Simulation summary

| compound | symmetry | method | result |
|---|---|---|---|
| lutetium nickel oxide LuNi2O4 | Fd-3m | r2SCAN, from the optical spectrum | plasma energy of the free electrons 1.64 eV |
| thorium tantalum carbide ThTaC2 | Pnma | r2SCAN | energy of formation -0.60 eV/atom |
| barium indium oxide Ba8In8O19 | Cm | r2SCAN+rVV10 | volume 17.2 Å³/atom |
| MnPd2Ag intermetallic | I4/mmm | r2SCAN | energy of formation -0.30 eV/atom |